LAK on r²SCAN geometries run on 3C-SiC (space group F-43m) with 1.56% of the C atoms replaced by Tl (7.6×10²⁰ cm⁻³), periodically repeated neutral dopants, lattice constants fixed at the undoped r2SCAN values, no SOC (remark: not checked against measurements) finished: Tl share of the CB edge = 2.2 %, Ec(minority spin) − Ec(majority spin) = 0.004 eV